{"formula": "Sn2WMoS8", "sg": "P-6m2", "case": "Cl substituting for S (site 2 of 4), 12.5% Cl", "xc": "rVV10", "remark": "doubtful: the moment doesn't fit the electron count, so bands are partly filled on this k-mesh", "computed highest occupied to lowest unoccupied eigenvalue gap [eV]": 0.000}
{"formula": "Sn3Ge3Si", "sg": "Cm", "case": "neutral Ge-on-Si antisite (site 1 of 2), 42-atom cell", "xc": "HSE06 hybrid DFT", "computed highest occupied to lowest unoccupied eigenvalue gap [eV]": 0.083}
{"formula": "In3NP2", "sg": "Cm", "case": "neutral N vacancy (site 1 of 2), 36-atom cell", "xc": "r2SCAN meta-GGA", "computed highest occupied to lowest unoccupied eigenvalue gap [eV]": 0.000}
{"formula": "CaInGaF6", "sg": "P312", "case": "Mg substituting for In, 25% Mg", "xc": "DD-r2SCANH", "computed highest occupied to lowest unoccupied eigenvalue gap [eV]": 2.653, "net spin magnetisation per cell [μ_B]": 1}
{"formula": "spinel GeCu2O4", "sg": "I41/amd, no. 141", "case": "Ru dopant on a Cu site (Ru_Cu), site fraction 1/8", "xc": "HSE06 hybrid DFT", "computed highest occupied to lowest unoccupied eigenvalue gap [eV]": 0.572, "net spin magnetisation per cell [μ_B]": 1, "largest on-site spin moment [μ_B]": 1.702}
{"formula": "ordered Ga0.5Al0.5Se0.875S0.125", "sg": "P3m1, no. 156", "case": "neutral Al vacancy (V_Al) (site 2 of 4), 48-atom simulation cell", "xc": "DFT-LDA", "remark": "doubtful: the moment doesn't fit the electron count, so bands are partly filled on this k-mesh", "computed highest occupied to lowest unoccupied eigenvalue gap [eV]": 0.000}
{"formula": "ordered In0.4Al0.6P0.4As0.6", "sg": "Cm, no. 8", "case": "neutral Al-on-P antisite defect (Al_P) (next to 4 Al), 30-atom simulation cell", "xc": "r2SCAN meta-GGA", "computed highest occupied to lowest unoccupied eigenvalue gap [eV]": 0.000}
{"formula": "In3AlPAs3", "sg": "Pm", "case": "Pb substituting for Al, 1 in 4", "xc": "r2SCAN+rVV10+SOC", "computed highest occupied to lowest unoccupied eigenvalue gap [eV]": 0.000}
{"formula": "TiSn3S6Se2", "sg": "P-3m1, no. 164", "case": "neutral S vacancy (V_S) (site 3 of 3), 36-atom simulation cell", "xc": "DD-RSH-CAM", "computed highest occupied to lowest unoccupied eigenvalue gap [eV]": 0.479, "net spin magnetisation per cell [μ_B]": 2, "largest on-site spin moment [μ_B]": 0.564}
{"formula": "epsilon-InSe", "case": "Mn dopant on an In site (Mn_In) (site 1 of 2), site fraction 1/16", "xc": "rVV10", "computed highest occupied to lowest unoccupied eigenvalue gap [eV]": 0.000}
{"formula": "SnSb2Te4", "sg": "R-3m, no. 166", "case": "Ru dopant on a Sb site (Ru_Sb), site fraction 1/8", "xc": "OFR2", "computed highest occupied to lowest unoccupied eigenvalue gap [eV]": 0.000}
{"formula": "Ga7N2P4As", "sg": "Cm, no. 8", "case": "Sb dopant on a P site (Sb_P) (site 1 of 4), site fraction 1/12", "xc": "r2SCAN+D3(BJ)+SOC", "computed highest occupied to lowest unoccupied eigenvalue gap [eV]": 0.000}
{"formula": "La4Zn3Bi8", "sg": "Fmm2, no. 42", "case": "neutral La interstitial (La_i), 30-atom simulation cell", "xc": "rev-vdW-DF2", "computed highest occupied to lowest unoccupied eigenvalue gap [eV]": 0.000}
{"formula": "ordered HgS0.25Te0.75", "sg": "P-4m2, no. 115", "case": "Sb dopant on a Te site (Sb_Te) (site 2 of 2), Sb doping level: 8.33%", "xc": "HSE06 hybrid DFT", "remark": "doubtful: the moment doesn't fit the electron count, so bands are partly filled on this k-mesh", "computed highest occupied to lowest unoccupied eigenvalue gap [eV]": 0.000, "net spin magnetisation per cell [μ_B]": 0.749, "largest on-site spin moment [μ_B]": 0.233}
{"formula": "ordered Cd0.25Hg0.75S0.75Se0.25", "sg": "R3m, no. 160", "xc": "DFT (PBEsol)", "computed highest occupied to lowest unoccupied eigenvalue gap [eV]": 0.000}
{"formula": "Ga5AlPSb5", "sg": "P1, no. 1", "case": "neutral Sb vacancy (V_Sb) (site 3 of 5), 24-atom simulation cell", "xc": "r2SCAN+rVV10", "computed highest occupied to lowest unoccupied eigenvalue gap [eV]": 0.000}
{"formula": "SnGe3Te4", "sg": "R3m", "case": "Sb substituting for Sn, 1 in 4", "xc": "HSE06 hybrid DFT", "computed highest occupied to lowest unoccupied eigenvalue gap [eV]": 0.000}
{"formula": "AgZn2GaO4", "sg": "I-42m, no. 121", "case": "Mg dopant on an Ag site (Mg_Ag), site fraction 1/4", "xc": "optB88-vdW", "computed highest occupied to lowest unoccupied eigenvalue gap [eV]": 0.000}
{"formula": "AgNCO", "sg": "R-3, no. 148", "case": "Co dopant on an Ag site (Co_Ag), site fraction 1/6", "xc": "vdW-DF-cx", "computed highest occupied to lowest unoccupied eigenvalue gap [eV]": 0.506}
{"formula": "ScBr3", "case": "Se dopant on a Br site (Se_Br) in a sheet, Se doping level: 4.17%", "xc": "DFT-LDA", "computed highest occupied to lowest unoccupied eigenvalue gap [eV]": 0.414}
{"formula": "C", "sg": "R-3m, no. 166", "case": "substitutional Ge dopant (Ge_C) (site 2 of 2), site fraction 1/52", "xc": "HSE06 hybrid DFT", "computed highest occupied to lowest unoccupied eigenvalue gap [eV]": 0.077}
{"formula": "ordered Cd0.75Hg0.25Se0.75Te0.25", "sg": "P3m1, no. 156", "case": "neutral Se-on-Te antisite defect (Se_Te), 32-atom simulation cell", "xc": "r2SCAN meta-GGA", "computed highest occupied to lowest unoccupied eigenvalue gap [eV]": 0.179}
{"formula": "Ag2AlAsS4", "sg": "P1", "case": "Sn substituting for As, 1 in 4", "xc": "HSE06 hybrid DFT", "computed highest occupied to lowest unoccupied eigenvalue gap [eV]": 0.558, "net spin magnetisation per cell [μ_B]": 1, "largest on-site spin moment [μ_B]": 0.180}
{"formula": "In6AlSb7", "sg": "P1, no. 1", "case": "neutral In vacancy (V_In) (site 2 of 6), 28-atom simulation cell", "xc": "OFR2", "computed highest occupied to lowest unoccupied eigenvalue gap [eV]": 0.000}
{"formula": "SiO2", "sg": "C2/c, no. 15", "case": "Re dopant on a Si site (Re_Si) (site 1 of 2), site fraction 1/18", "xc": "RS-DDH", "computed highest occupied to lowest unoccupied eigenvalue gap [eV]": 5.159, "net spin magnetisation per cell [μ_B]": 1, "largest on-site spin moment [μ_B]": 0.540}
{"formula": "β-PbO2", "sg": "P42/mnm", "case": "Re substituting for Pb, 1 in 8", "xc": "HSE06 hybrid DFT", "computed highest occupied to lowest unoccupied eigenvalue gap [eV]": 0.000}
{"formula": "ordered Ge0.125Si0.875", "sg": "C2/m, no. 12", "case": "neutral Si interstitial (Si_i), 48-atom simulation cell", "xc": "GFN1-xTB (tight binding)", "computed highest occupied to lowest unoccupied eigenvalue gap [eV]": 0.000}
{"formula": "In7AlAs5Sb3", "sg": "Pm", "case": "Ge substituting for Sb (site 1 of 3), 1 in 6", "xc": "HSE06 hybrid DFT", "computed highest occupied to lowest unoccupied eigenvalue gap [eV]": 0.000}
{"formula": "antifluorite Mg2Ge", "sg": "Fm-3m, no. 225", "case": "Rh dopant on a Mg site (Rh_Mg), Rh doping level: 6.25%", "xc": "DFT (PBEsol)", "computed highest occupied to lowest unoccupied eigenvalue gap [eV]": 0.000}
{"formula": "ordered AgInS1.5Te0.5", "sg": "C2, no. 5", "case": "P dopant on a S site (P_S) (site 2 of 2), site fraction 1/12", "xc": "DFT (PBEsol)", "remark": "doubtful: the moment doesn't fit the electron count, so bands are partly filled on this k-mesh", "computed highest occupied to lowest unoccupied eigenvalue gap [eV]": 0.000}
{"formula": "CaPtP", "sg": "Pmc21", "xc": "r2SCAN-L", "computed highest occupied to lowest unoccupied eigenvalue gap [eV]": 0.000}
{"formula": "kesterite Cu2ZnSnS4", "case": "Bi dopant on a S site (Bi_S), site fraction 1/16", "xc": "DFT-LDA", "computed highest occupied to lowest unoccupied eigenvalue gap [eV]": 0.000}